{"compound": "Zn2SeS", "space_group": "P-4m2, no. 115", "system": "temp. 300 K", "method": "r2SCAN", "cubic-to-harmonic force ratio in percent at classical thermal displacements": 21, "percentage contribution of four-phonon processes to the scattering of heat-carrying phonons": 14, "coherence contribution to lattice thermal conductivity in percent": 0.00}